Simulation summary

Crystal & Space group & Case & Theory & Remark & ω$_{max}$(Γ) [cm-1] \\
\hline
Zr$_{2}$CrAu & Fm$\bar{3}$m, cubic & - & r2SCAN meta-GGA & doubtful: a missing or small moment may come from starting with too little spin, or none; without LO-TO splitting & 194 \\
WTiGeSi$_{3}$ & P4/mmm, tetragonal & - & GGA-PBEsol & without LO-TO splitting & 381 \\
Te$_{2}$As$_{2}$S & R$\bar{3}$m, rhombohedral & - & r2SCAN+D3(BJ) & without LO-TO splitting & 235 \\
BaCaBeSb$_{2}$ & Cmc2$_{1}$, orthorhombic & +1.6% (100) biaxial strain & PET-OMat-S (machine-learned potential) & without LO-TO splitting & 333 \\